Computed values

We ran GGA-PBEsol on SrAg2Al2 in #139 and found that its formation energy is -0.25 eV per atom.